{"compound": "ordered Hf0.5Zr0.5Se2", "space_group": "P2/c, #13", "system": "freestanding sheet, 2-layer stack", "method": "rev-vdW-DF2", "direction-averaged hole mass m_h (harmonic mean) [m0]": 0.177}
{"compound": "MgZnHgTe3", "space_group": "Imm2, #44", "system": "(100) facet, slab thickness = 6.7 Å", "method": "PBEsol", "valence band maximum below the vacuum level [eV]": 5.15}
{"compound": "MgAg3", "space_group": "I4/mmm, #139", "system": "Cd substituting for Mg, 1 out of 8", "method": "PBEsol", "average DOS within approximately ±0.4 eV of the Fermi level [states/eV per atom]": 0.282}
{"compound": "TaWS2Te2", "space_group": "Cm, #8", "method": "vdW-DF-cx", "E_f [eV atom⁻¹]": -0.61}
{"compound": "hcp iridium", "space_group": "P63/mmc, #194", "system": "(0001) facet, slab thickness = 20.0 Å", "method": "RPBE", "average DOS within approximately ±0.2 eV of the Fermi level [states/eV per atom]": 1.364}
{"compound": "ScPt3", "system": "film, in (111) orientation,, thickness of about 9 Å, with substitution of the outermost Sc by Al", "method": "PBE", "average DOS within approximately ±0.2 eV of the Fermi level [states/eV per atom]": 0.919}
{"compound": "ordered Sn0.25Si0.75O2", "space_group": "Cmmm, #65", "system": "neutral vacancy on the Si sublattice (site 1 of 2), 24-atom supercell", "method": "r²SCAN", "average nearest-neighbor outward relaxation at the defect site [angstrom]": 0.155, "largest displacement of a host atom [angstrom]": 0.263}
{"compound": "Zr3CN2", "space_group": "P-3m1, #164", "system": "(10-10) facet, slab thickness = 8.5 Å", "method": "PBEsol", "E_vac − E_F [eV]": 3.62}